First-principles data

Compound	Symmetry	System	Method	Remark	Result
cubic Y2O3	Ia-3	interstitial C	r2SCAN meta-GGA	the spin is unsure; a lower state may be missing; this charge state isn't settled	on-site magnetic moment of C in the +1 charge state, integrated over the PAW sphere 0.34 Bohr magnetons; on-site magnetic moment of C in the 0 charge state, integrated over the PAW sphere 0.60 Bohr magnetons; on-site magnetic moment of C in the -1 charge state, integrated over the PAW sphere 0.30 Bohr magnetons
zinc-blende indium(III) phosphide	F-43m	carbon at an interstitial site	r2SCAN+rVV10	the spin is unsure; a lower state may be missing; this charge state isn't settled	on-site magnetic moment of C in the 0 charge state, integrated over the PAW sphere 0.48 Bohr magnetons
α-bismuth(III) telluride	-	carbon atom occupying a tellurium lattice site, 6c site, 3 Bi and 2 Te neighbors at an average distance of 3.36 Å	r2SCAN+rVV10	this charge state isn't settled	on-site magnetic moment of C in the -1 charge state, integrated over the PAW sphere 0.41 Bohr magnetons
ScAl7N8	Cm	carbon atom occupying a nitrogen lattice site, ordered alloy, site 4b, coordination 3 Al + 1 Sc, mean host bond length 1.91 Å	r2SCAN meta-GGA	the spin is unsure	on-site magnetic moment of C in the 0 charge state, integrated over the PAW sphere 0.38 Bohr magnetons
ferroelectric LN	R3c	carbon at an interstitial site	r2SCAN meta-GGA	the spin is unsure; a lower state may be missing; this charge state isn't settled	on-site magnetic moment of C in the +3 charge state, integrated over the PAW sphere 0.01 Bohr magnetons
beta-gallia	C2/m	carbon atom occupying an oxygen lattice site, 4i Wyckoff site, 3 Ga neighbours, mean distance 1.87 Å	r2SCAN meta-GGA	-	on-site magnetic moment of C in the +3 charge state, integrated over the PAW sphere 0.22 Bohr magnetons; on-site magnetic moment of C in the +1 charge state, integrated over the PAW sphere 0.34 Bohr magnetons; on-site magnetic moment of C in the -1 charge state, integrated over the PAW sphere 0.43 Bohr magnetons
ferroelectric orthorhombic hafnium dioxide	-	carbon atom occupying a hafnium lattice site	r2SCAN meta-GGA	the spin is unsure	on-site magnetic moment of C in the +3 charge state, integrated over the PAW sphere 0.00 Bohr magnetons; on-site magnetic moment of C in the -3 charge state, integrated over the PAW sphere 0.37 Bohr magnetons
B-tantalum(V) oxide	-	carbon atom occupying an oxygen lattice site, 8f position, CN = 2 (Ta), average neighbour distance 1.92 Å	r2SCAN meta-GGA	this charge state isn't settled	on-site magnetic moment of C in the +1 charge state, integrated over the PAW sphere 0.23 Bohr magnetons
HfZrO4	P-1	C on O's site, an ordered alloy, on the 2i site with 1 Hf + 2 Zr + 1 O neighbours at a mean 2.20 Å	r2SCAN meta-GGA	the spin is unsure	on-site magnetic moment of C in the +3 charge state, integrated over the PAW sphere 0.31 Bohr magnetons; on-site magnetic moment of C in the +1 charge state, integrated over the PAW sphere 0.36 Bohr magnetons; on-site magnetic moment of C in the -1 charge state, integrated over the PAW sphere 0.33 Bohr magnetons